Relaxed structures from a DFT study of CF adsorbed on Pt(111)

They can include metastable forms and reference structures, such as a clean host or a free molecule. Learned potentials proposed many of the starting structures, and made any amorphous part.

A slab (CFPt76), relaxed in rev-vdW-DF2 with the first 38 atoms held:
78
Lattice="12.1874 0 0 -6.0937 10.5546 0 0 0 22.5" pbc="T T F"
Pt 0 0 6
Pt 4.811 0.555 6
Pt 9.622 1.111 6
Pt 2.245 1.667 6
Pt 7.056 2.222 6
Pt -0.321 2.777 6
Pt 4.49 3.333 6
Pt 9.301 3.889 6
Pt 1.924 4.444 6
Pt 6.735 5 6
Pt -0.641 5.555 6
Pt 4.169 6.111 6
Pt -3.207 6.666 6
Pt 1.604 7.222 6
Pt 6.414 7.777 6
Pt -0.962 8.333 6
Pt 3.849 8.888 6
Pt -3.528 9.444 6
Pt 1.283 9.999 6
Pt 3.207 0.37 8.283
Pt 8.018 0.926 8.283
Pt 0.641 1.481 8.283
Pt 5.452 2.037 8.283
Pt 10.263 2.592 8.283
Pt 2.886 3.148 8.283
Pt 7.697 3.703 8.283
Pt 0.321 4.259 8.283
Pt 5.132 4.814 8.283
Pt -2.245 5.37 8.283
Pt 2.566 5.925 8.283
Pt 7.377 6.481 8.283
Pt 0 7.036 8.283
Pt 4.811 7.592 8.283
Pt -2.566 8.147 8.283
Pt 2.245 8.703 8.283
Pt -5.132 9.258 8.283
Pt -0.321 9.814 8.283
Pt 4.49 10.369 8.283
Pt 1.613 0.169 10.537
Pt 6.426 0.753 10.539
Pt 11.233 1.294 10.537
Pt 3.85 1.851 10.532
Pt 1.281 2.96 10.536
Pt 6.099 3.522 10.537
Pt 3.516 4.63 10.537
Pt 5.775 6.291 10.537
Pt 3.197 7.404 10.532
Pt 0.641 8.521 10.537
Pt 5.464 9.062 10.533
Pt -1.919 9.622 10.537
Pt 2.893 10.195 10.534
Pt 8.679 2.437 10.566
Pt -1.285 4.081 10.578
Pt 8.353 5.185 10.576
Pt 0.932 5.737 10.566
Pt -1.605 6.84 10.577
Pt -4.148 7.932 10.565
Pt 4.815 0.577 12.825
Pt 9.635 1.11 12.831
Pt 2.262 1.671 12.828
Pt 7.062 2.232 12.834
Pt -0.28 2.737 12.829
Pt 4.489 3.334 12.824
Pt 1.935 4.446 12.835
Pt 6.689 5.004 12.828
Pt 4.165 6.125 12.827
Pt 1.618 7.234 12.833
Pt 6.412 7.787 12.835
Pt -0.931 8.39 12.828
Pt 3.858 8.893 12.819
Pt -3.519 9.456 12.836
Pt 1.301 10.014 12.826
Pt -6.083 10.547 12.831
Pt 9.286 3.838 12.978
Pt -0.57 5.571 12.977
Pt -3.239 6.726 12.976
C -2.237 5.382 14.057
F -2.238 5.381 15.384

A slab (CFPt76), relaxed in rev-vdW-DF2 with the first 38 atoms held:
78
Lattice="12.1874 0 0 -6.0937 10.5546 0 0 0 22.5" pbc="T T F"
Pt 0 0 6
Pt 4.811 0.555 6
Pt 9.622 1.111 6
Pt 2.245 1.667 6
Pt 7.056 2.222 6
Pt -0.321 2.777 6
Pt 4.49 3.333 6
Pt 9.301 3.889 6
Pt 1.924 4.444 6
Pt 6.735 5 6
Pt -0.641 5.555 6
Pt 4.169 6.111 6
Pt -3.207 6.666 6
Pt 1.604 7.222 6
Pt 6.414 7.777 6
Pt -0.962 8.333 6
Pt 3.849 8.888 6
Pt -3.528 9.444 6
Pt 1.283 9.999 6
Pt 3.207 0.37 8.283
Pt 8.018 0.926 8.283
Pt 0.641 1.481 8.283
Pt 5.452 2.037 8.283
Pt 10.263 2.592 8.283
Pt 2.886 3.148 8.283
Pt 7.697 3.703 8.283
Pt 0.321 4.259 8.283
Pt 5.132 4.814 8.283
Pt -2.245 5.37 8.283
Pt 2.566 5.925 8.283
Pt 7.377 6.481 8.283
Pt 0 7.036 8.283
Pt 4.811 7.592 8.283
Pt -2.566 8.147 8.283
Pt 2.245 8.703 8.283
Pt -5.132 9.258 8.283
Pt -0.321 9.814 8.283
Pt 4.49 10.369 8.283
Pt 1.612 0.18 10.537
Pt 11.223 1.291 10.538
Pt 3.854 1.846 10.531
Pt 8.659 2.402 10.541
Pt 1.287 2.966 10.538
Pt 6.097 3.512 10.538
Pt -1.279 4.075 10.532
Pt 3.528 4.63 10.541
Pt 8.345 5.188 10.54
Pt 5.769 6.295 10.539
Pt -4.164 7.961 10.541
Pt 5.452 9.071 10.532
Pt 6.423 0.724 10.563
Pt 0.969 5.755 10.564
Pt -1.591 6.863 10.564
Pt 3.194 7.407 10.564
Pt 0.644 8.516 10.576
Pt -1.91 9.614 10.564
Pt 2.873 10.177 10.562
Pt 0.013 0.015 12.831
Pt 4.785 0.609 12.827
Pt 9.636 1.121 12.838
Pt 2.243 1.671 12.835
Pt 7.056 2.243 12.839
Pt -0.306 2.772 12.829
Pt 4.494 3.353 12.833
Pt 9.299 3.89 12.829
Pt 1.932 4.441 12.84
Pt 6.74 5.009 12.828
Pt -0.655 5.512 12.825
Pt 4.188 6.114 12.841
Pt -3.208 6.668 12.84
Pt 6.433 7.779 12.833
Pt 3.91 8.898 12.826
Pt -3.528 9.456 12.842
Pt 1.641 7.188 12.969
Pt -1.004 8.332 12.968
Pt 1.31 10.057 12.967
C 0.651 8.528 14.066
F 0.65 8.528 15.389
